First-principles data

## Rh6CoPt2, (100)-cut slab, ca. 11 Å thick, in the ordered crystal's own setting, outermost Rh sites occupied by Cu
HSE06 results
remark: doubtful
work function φ: 4.53 eV

## NiGa5 [I4/mcm], Co_{Ni}, 1/4 substitution
r2SCAN+rVV10 results
remark: doubtful
electronic density of states near the Fermi level (within about 0.4 eV): 0.289 states/eV per atom

## Ti5Se4 [I4/m], Gd_{Ti} (12-fold site), 1/15 substitution
PBEsol results
electronic density of states near the Fermi level (within about 0.4 eV): 0.794 states/eV per atom
spin polarisation near the Fermi level: -3.01 %
total spin moment per cell: 7.894 Bohr magnetons
maximum spin magnetic moment on a single atom: 6.998 Bohr magnetons

## Ca3Ni8In [R3m], neutral V_{Ni} (site 3 of 4), 36-atom host supercell
HSE06 results
electronic density of states near the Fermi level (within about 0.4 eV): 0.502 states/eV per atom